Computed values

Task: estimate the result of a mean-field microkinetic model on RPBE//rev-vdW-DF2 (worse than guessing on published processes) for thermal ALD of TiSi2 on Si-terminated C49-TiSi2(021) (axes a < c < b) from TiCl4, then SiH3CH3 (doses: 10 Pa for 2 s then 100 Pa for 10 s, with 5 s purges) (remark: this model missed its lab check; saturation is unsure, as dense layers rebuild the surface; no growth of TiSi2; that may be false, as this functional puts deposition too far uphill).
Answer: net GPC (Si, 100 °C) 0.00 atoms/nm², net GPC (Ti, 100 °C) 0.00 atoms/nm², net GPC (Si, 200 °C) 0.00 atoms/nm², net GPC (Ti, 200 °C) 0.00 atoms/nm², net GPC (Si, 300 °C) 0.0052 atoms/nm² and net GPC (Ti, 300 °C) 0.00 atoms/nm²